With r²SCAN, we obtain for the (100) surface of Sr3Au2In7 (C2/m) (15.0 Å film) a work function of 3.4 eV.
Calculations on a palladium substitutional on gold (Pd_Au) in cubic Au12Ge (Im-3, No. 204) (1 out of 24) with r²SCAN+rVV10+SOC (remark: doubtful) yield a near-Fermi-level density of states (DOS, window half-width ≈ 0.4 eV) of 0.356 states/eV per atom.
Calculations on a manganese substitutional on magnesium (Mn_Mg) in hexagonal Cu5Mg (P6/mmm, No. 191) (1 out of 6) with r²SCAN yield a near-Fermi-level density of states (DOS, window half-width ≈ 0.4 eV) of 0.327 states/eV per atom, an electron spin polarization in an energy window around E_F of -3.61 %, a M_tot per cell of 4.552 μB and a maximum local spin moment of 4.465 μB.
Calculations on orthorhombic AgBa2O3 (Immm, No. 71) with HISS yield a near-Fermi-level density of states (DOS, window half-width ≈ 0.4 eV) of 0.081 states/eV per atom, a G_VRH of 42.32 GPa, a Young's modulus (Voigt–Reuss–Hill average) of 109.9 GPa and a ν_H of 0.298.
Calculations on orthorhombic ordered Cs0.75Rb0.25CO (Amm2, No. 38) with MS-B86bl yield a formation energy of -0.8 eV atom⁻¹.
With optB88-vdW, we obtain for the (010) surface of Ti4TaRu (C2/m) (8.9 Å film) a work function of 4.0 eV.
With r²SCAN+D3(BJ), we obtain for orthorhombic LaAt3 (Cmcm, No. 63) a hole conductivity effective mass (directional harmonic mean) of 0.459 m_0.
With optB88-vdW, we obtain for monoclinic Mg3SrBa4Si4 (Pm, No. 6) (remark: doubtful: it includes the strain energy of another functional's geometry) a formation energy of -0.5 eV atom⁻¹.
Calculations on a neutral indium-on-cobalt antisite defect (In_Co) in cubic InCo4Se8 (F-43m, No. 216) (supercell size: 26 atoms, reference: pure elements) with r²SCAN+rVV10 yield a formation energy E_f of -0.1 eV.
With N12, we obtain for orthorhombic ZnCdMgSe3 (Imm2, No. 44) a theoretical maximum gap around the Fermi energy of 1.337 eV and a theoretical energy separation between the highest filled and lowest empty states of 1.337 eV.
With r²SCAN, we obtain for a hafnium substitutional on niobium (Hf_Nb) (next to 3 C and 3 N) in monoclinic Nb2Zr3CN4 (Cm, No. 8) (1 out of 6) a substitution energy of -1.2 eV.
Calculations on the (010) surface of ScIn4N5 (Cm) (3.5 Å film) with HISS yield a theoretical band gap E_g of 2.5 eV.